First-principles data

We ran SevenNet-0 (machine-learned potential) on PdTeSe (P21/c) (+1.6% uniaxial strain along [001], other dimensions held) (remark: doubtful: this method may have relaxed the cell to another structure than the given one) and found that its elastic strain energy is 1.478 meV atom⁻¹ and its stress along the uniaxial loading direction (positive for tension) is 1.289 GPa.

We ran PET-OMat-S (machine-learned potential) on tetragonal MgHgS2 (P4/mmm) and found that its mean atomic volume is 20.0 Å³/atom.